Computed values

r2SCAN run on CaAgMgF6 [P4_2nm] finished: magnetic transition temperature (MFA) = 26 K, paramagnetic Curie–Weiss temperature = -25 K, magnon bandwidth = 14 meV, fastest spin-wave speed = 9.9 km s⁻¹
r2SCAN run on Co3Te8 [R-3] finished: magnetic transition temperature (MFA) = 144 K, paramagnetic Curie–Weiss temperature = 144 K, magnon bandwidth = 345 meV